Task: estimate the r2SCAN+rVV10 result for monoclinic dipotassium terephthalate (C8H4K2O4) (space group P21/c).
Answer: rms displacement at 298 K (C, a) 0.127 Å, rms displacement at 298 K (C, b) 0.160 Å, rms displacement at 298 K (C, c) 0.125 Å, rms displacement at 298 K (O, a) 0.140 Å, rms displacement at 298 K (O, b) 0.185 Å and rms displacement at 298 K (O, c) 0.141 Å

Task: estimate the r2SCAN+rVV10 result for monoclinic NdKSiS4 (space group P21) (at 300 K).
Answer: frequency below which heat is carried in 100 nm grains (50%) 40 cm-1 and frequency below which heat is carried in 100 nm grains (90%) 183 cm-1